We ran r2SCAN+rVV10//rev-vdW-DF2 on the elementary step COH(ads) → OH(ads) + C(ads) on tetragonal MoSi2(112) with Si termination (remark: not checked against measurements; the surface itself rearranges) and found that its energy of reaction with all species adsorbed separately is -1.02 eV.

When the reaction Mo(CO)6 → Mo(CO)5* + CO at a full inhibitor layer of 1,2,4-triazole (bound by triazole + NH2* → C2H2N3* + NH3; 3.4 per nm²) on amorphous Si3N4 surface with 4.3 NH2 nm⁻² and 4.3 NH nm⁻² (A = 1.16 nm² per cell) is calculated with ωB97M-V//r2SCAN+rVV10 (remark: not checked against measurements; its edge-sharing tetrahedra may be unusually reactive; one patch of a glass that a learned potential made; the slab has a lower form), the E_TS relative to the separated reactants is 0.83 eV, the activation barrier from the adsorbed state is 1.58 eV, the change in transition-state energy on inhibition, inhibited minus uninhibited, most favourable site on each surface is 0.27 eV, the energy change of reaction from isolated reactants to adsorbed products is 0.56 eV and the reaction energy to the fully separated products, referenced to the separated reactants is 0.71 eV.

When the reaction O-HfCl(OH)2* + H2O → O-Hf(OH)3* + HCl (co-reactant's ligand exchange; following O-H* + HfCl4 → O-HfCl3* + HCl and then O-HfCl3* + H2O → O-HfCl2(OH)* + HCl and then O-HfCl2(OH)* + H2O → O-HfCl(OH)2* + HCl; the grafted Hf is bonded to one O and one OH of the surface) on low-cristobalite SiO2(101) with 4.9 single silanol groups per square nanometre (A = 1.63 nm² per surface cell) is calculated with transition-state theory on r2SCAN+rVV10 (remark: this method missed its lab check on barriers; the products lie above the transition state; the saddle may be that of another motion), the log10(k/s⁻¹) from the adsorbed state at 300 °C is 6.0 and the log10(k/s⁻¹) from the adsorbed state at 400 °C is 7.0.

When a surface Co atom (bonded to 9 Co, and to B of the adsorbate; level with the adsorbate-free surface's top heavy atom; one of 3 alike) beside reacted BCl3 (split into BCl (on Co) and 2 × Cl (on Co)) on adsorbate-free Co (0001) facet (surface coverage 1.19 nm⁻²) is calculated with RPBE ΔSCF on r2SCAN+rVV10 geometries (remark: its lab check passed, but had no case like this; other products may be lower; about the mean of a spin-split line), the Co 2p3/2 BE shift from the substrate signal is -0.10 eV.